DFT results

When PtLa4Se2S (P2/m) is calculated with r2SCAN+rVV10, the imaginary part of the interband dielectric function at 0.5 eV is 37, the imaginary part of the interband dielectric function at 0.75 eV is 26, the imaginary part of the interband dielectric function at 1 eV is 16, the imaginary part of the interband dielectric function at 1.25 eV is 11, the imaginary part of the interband dielectric function at 1.5 eV is 9.2 and the imaginary part of the interband dielectric function at 2 eV is 3.8.